{"compound": "Al2O3", "space_group": "Pnnm", "system": "(010) surface, 9.7 Å film", "method": "PBE+D3(BJ)", "E_vac − E_VBM [eV]": 7.38}
{"compound": "2H-tungsten(IV) telluride", "system": "isolated sheet, 4 layers", "method": "LDA (VWN)", "remark": "doubtful", "harmonic average of the effective mass of holes over crystal directions [mₑ]": 0.420}
{"compound": "Sr2CdSi2O7", "space_group": "P-42_1m", "method": "LAK", "formation energy [eV/atom]": -2.99}
{"compound": "SnSeTe", "space_group": "P3m1", "method": "r2SCAN", "density of states within about 0.2 eV of the Fermi energy [states/eV per atom]": 0.443, "⟨vF⟩ [10⁵ m/s]": 6.694}
{"compound": "cubic antiperovskite lithium oxide chloride", "system": "fluorine on the oxygen site (F_O), 1 in 8", "method": "HSE06", "remark": "doubtful", "total spin magnetic moment of the cell [Bohr magnetons]": 0.000, "maximum atom-resolved spin moment [Bohr magnetons]": 0.000}
{"compound": "MgAuF3", "space_group": "Pm-3m", "method": "PET-MAD-S 1.6 (machine-learned potential)", "volume per atom [Å³ per atom]": 12.2}
{"compound": "LuYAl2O6", "space_group": "Imm2", "system": "neutral missing aluminum atom (v_Al), 40-atom cell", "method": "PBE", "average outward displacement of the defect's nearest neighbors [angstrom]": 0.120, "maximum change in position of a host atom [angstrom]": 0.294}
{"compound": "Al4SiO8", "space_group": "C2/m", "method": "PBE", "formation energy [eV/atom]": -2.92}